We ran r2SCAN meta-GGA on CaCu4P2 (Cmmm) and found that its formation energy from the elements is -0.45 eV/atom.

When C14H12N2O4 (P-1) is calculated with r2SCAN meta-GGA (remark: doubtful: it includes the strain energy of another functional's geometry), the formation energy from the elements is -0.30 eV/atom.

When CdTi4Sb (P-6m2) is calculated with RPA@r²SCAN, the formation energy from the elements is -0.23 eV/atom.

When HgCu2Sc3 (P4/mmm) is calculated with PET-OMAD-S (machine-learned potential), the formation energy from the elements is -0.36 eV/atom.

When Ti2HfN (Cmc2_1) is calculated with OFR2 (remark: doubtful: it includes the strain energy of another functional's geometry), the formation energy from the elements is -1.06 eV/atom.

We ran DFT (PBEsol) on RhCrF6 (P-31c) and found that its formation energy from the elements is -2.05 eV/atom.

We ran MACE-MPA-0 (machine-learned potential) on Pt2SiSn (Fdd2) (remark: doubtful: it relaxed to a cell whose proportions differ from the given one's by over 8%) and found that its formation energy from the elements is -0.60 eV/atom.

We ran BEEF-vdW on MoLaO4 (I4_1/a) (remark: doubtful: it includes the strain energy of another functional's geometry) and found that its formation energy from the elements is -2.73 eV/atom.

When ZrNbGaC (P3m1) (P3m1 order with 33% unlike pairs) is calculated with r2SCAN meta-GGA, the formation energy from the elements is -0.75 eV/atom.

When Zn3PbHg2S6 (P1) is calculated with optB86b-vdW (remark: doubtful: it includes the strain energy of another functional's geometry), the formation energy from the elements is -0.55 eV/atom.

When Al3Ir2Nb (P4/mmm) is calculated with r2SCAN meta-GGA, the formation energy from the elements is -0.84 eV/atom.

When Sn2CdMg2S5 (R3m) is calculated with SevenNet-0 (machine-learned potential), the formation energy from the elements is -0.80 eV/atom.

When CdLaPO (R-3m) is calculated with MACE-MPA-0 (machine-learned potential), the formation energy from the elements is -1.88 eV/atom.

When MgAgCl3 (P-31m) is calculated with PET-OMAD-S (machine-learned potential), the formation energy from the elements is -1.30 eV/atom.

We ran r²SCAN+D3(BJ) on C18H10F2N2 (P21/c) and found that its formation energy from the elements is -0.18 eV/atom.

We ran DFT-LDA on PtTiTe4 (P2/m) and found that its formation energy from the elements is -0.41 eV/atom.

When Hg2Mg2S3Se (Cmm2) is calculated with HSE06 hybrid DFT, the formation energy from the elements is -0.87 eV/atom.

When Pt3SnMoSe10 (P3m1) is calculated with r²SCAN+rVV10, the formation energy from the elements is -0.41 eV/atom.

We ran r2SCAN meta-GGA on La3MgS (Pmmm) and found that its formation energy from the elements is -0.86 eV/atom.

We ran vdW-DF-C09 on Sn4SSeTe2 (P4/mmm) (remark: doubtful: it includes the strain energy of another functional's geometry) and found that its formation energy from the elements is -0.40 eV/atom.

We ran HSE06 hybrid DFT on Ba3V2O8 (C2/m) and found that its formation energy from the elements is -3.02 eV/atom.

We ran OFR2 on SnAg2Pd3 (Cmmm) and found that its formation energy from the elements is -0.28 eV/atom.

When CrNiF6 (R-3) is calculated with r2SCAN meta-GGA, the formation energy from the elements is -2.58 eV/atom.

When CsGeBiI6 (P312) is calculated with mBEEF, the formation energy from the elements is -0.81 eV/atom.

When chalcopyrite cadmium silicon diarsenide is calculated with PET-MAD-S 1.6 (machine-learned potential), the formation energy from the elements is -0.20 eV/atom. Measurements on it find a formation enthalpy of -74.5 kJ/mol.

We ran optPBE-vdW on PtCoIrTi (F-43m) and found that its formation energy from the elements is -0.28 eV/atom.

We ran DFT (PBEsol) on Ge3SSeTe (Cm) and found that its formation energy from the elements is -0.19 eV/atom.

When Ni3Zr2 (Cmce) is calculated with DFT-LDA (remark: doubtful: it includes the strain energy of another functional's geometry), the formation energy from the elements is -0.42 eV/atom.

When Sn2NbSe2Te4 (P3m1) is calculated with HSE06 hybrid DFT (remark: doubtful: it includes the strain energy of another functional's geometry), the formation energy from the elements is -0.17 eV/atom.

We ran DFT (PBEsol) on AuCu2GeTe4 (P1) and found that its formation energy from the elements is -0.02 eV/atom.

We ran DFT (PBEsol) on Al5Co6Si (Cmmm) and found that its formation energy from the elements is -0.63 eV/atom.

We ran PET-OMAD-S (machine-learned potential) on Zr3C2N (Immm) and found that its formation energy from the elements is -1.35 eV/atom.